Simulation summary

LaNiSbO₆ [P312] | r2SCAN | magnetic moment per atom 0.00 μB per atom
ScTiCuAl₄Si [Pmm2] | r2SCAN | calculated band gap 0.00 eV
SrRh2O4 [P21/m] | harmonic phonons in HSE06 (as a correction to r²SCAN's) | mean phonon wavenumber at the HSE06 level 375 cm^-1 | ZPE (HSE06) 69.7 meV per atom | HSE06-calculated lowest vibrational frequency among modes that double the unit cell (negative for an unstable mode) 39 cm^-1 | maximum phonon frequency (HSE06) 661 cm^-1 | HSE06-calculated single-axis √⟨u²⟩ of Sr at T = 0 K 0.0394 Å | ⟨F⟩_Sr (HSE06) 118 N/m
KAuS [Ccc2], (100) surface plane | r2SCAN | ionization potential (IP) 2.86 eV
MgHf2N3 [Pnma] | r2SCAN | mass per unit volume 10.46 g/cm3 | decomposition energy (negative if stable) 5 meV per atom | cohesive energy per atom 6.57 eV/atom | density of states at the Fermi level 0.15 per eV per atom
SrNiH3 [Cmcm] | r2SCAN | volume 11.6 Å³ per atom
Zr₂Se₃ [R-3c] | r2SCAN | magnetic moment per atom 0.00 μB per atom
Ba₂La₂Ga₉Al₃Th₂N₁₈ [P1] | PBEsol | incompressibility 143 GPa